| Formula | Space group | Case | Theory | Remark | Unpaired electrons (charge +2) | Unpaired electrons (charge +1) | Unpaired electrons (charge 0) | Local moment on the W atom (charge +2, in its PAW sphere) [μB] | Local moment on the W atom (charge +1, in its PAW sphere) [μB] |
|---|---|---|---|---|---|---|---|---|---|
| zinc-blende GaAs | F-43m | interstitial W | DFT (r2SCAN) | the spin is unsure; a lower state may be missing | 2 | 1 | 0.0 | 1.34 | 0.69 |